Simulation summary

Calculations on A15 trivanadium silicide with WC yield a density of states N(E) averaged over approximately EF ± 0.4 eV of 1.264 states/eV per atom.

With r²SCAN, we obtain for a Si_{As} center (site 3 of 3) in As4Ca2Ni3Ti (C222, #21) (sublattice concentration 1/12) (remark: doubtful: the average over energy may be far from the value at the Fermi level itself, and can even change the other way) a density of states N(E) averaged over approximately EF ± 0.4 eV of 0.448 states/eV per atom.

With r2SCAN-L, we obtain for Sb substituting for Cr in TiCr2 (Fd-3m) (1 in 16) a density of states N(E) averaged over approximately EF ± 0.4 eV of 0.829 states/eV per atom.

With r2SCAN+SOC, we obtain for a V_{N}^0 center in C2Mo3N2Ti5 (C2, #5) (calculated in a cell of 36 atoms) a density of states N(E) averaged over approximately EF ± 0.4 eV of 0.622 states/eV per atom.

Calculations on a neutral F interstitial in CsPd2F5 (C2/m) (32-atom cell) with PBEsol (remark: doubtful: it relaxed to a cell whose proportions differ from the given one's by over 8%) yield a density of states N(E) averaged over approximately EF ± 0.4 eV of 0.494 states/eV per atom.

Calculations on Ag4BaMg2Zn (R-3m, #166) with r²SCAN yield a density of states N(E) averaged over approximately EF ± 0.4 eV of 0.411 states/eV per atom.

With BEEF-vdW, we obtain for LaCuIn (P31m) a density of states N(E) averaged over approximately EF ± 0.4 eV of 0.727 states/eV per atom.

Calculations on Li substituting for Si in NbPdSi (Pnma) (25% Li) with vdW-DF3-opt1 yield a density of states N(E) averaged over approximately EF ± 0.4 eV of 0.572 states/eV per atom.

Calculations on O substituting for N in HfTiN2 (R-3m) (1 in 14) with r²SCAN yield a density of states N(E) averaged over approximately EF ± 0.4 eV of 0.400 states/eV per atom.

With HSEsol, we obtain for Co5Ir7 (Cmmm, #65) (remark: doubtful: the cell isn't fully relaxed) a density of states N(E) averaged over approximately EF ± 0.4 eV of 0.642 states/eV per atom, an electron spin polarization in an energy window around EF of 2.23 % and a max. atomic spin moment ms of 2.212 μ_B.

Calculations on a Ni_{Ti} center in L12 Pd3Ti (sublattice concentration 1/8) with r²SCAN (remark: doubtful) yield a density of states N(E) averaged over approximately EF ± 0.4 eV of 0.417 states/eV per atom.

Calculations on GeIn4Se8Sn (R3m, #160) with PBEsol yield a density of states N(E) averaged over approximately EF ± 0.4 eV of 0.270 states/eV per atom.

With r2SCAN+SOC, we obtain for Li substituting for Ta in Ta2N (P-31m) (1 in 18) a density of states N(E) averaged over approximately EF ± 0.4 eV of 0.302 states/eV per atom.

With TM, we obtain for a Sn_{Fe} center in L10 iron platinum (sublattice concentration 1/16) a density of states N(E) averaged over approximately EF ± 0.4 eV of 0.666 states/eV per atom, an electron spin polarization in an energy window around EF of -46.69 %, a total spin magnetic moment of the cell of 50.51 μ_B and a max. atomic spin moment ms of 3.052 μ_B.

With HSE03, we obtain for a Xe_{i}^0 center in GaMg2Ti (P4/mmm, #123) (calculated in a cell of 32 atoms) a density of states N(E) averaged over approximately EF ± 0.4 eV of 0.466 states/eV per atom.

With r²SCAN, we obtain for As4CoFe (P2/m, #10) (remark: doubtful: the average over energy may be far from the value at the Fermi level itself, and can even change the other way) a density of states N(E) averaged over approximately EF ± 0.4 eV of 0.208 states/eV per atom.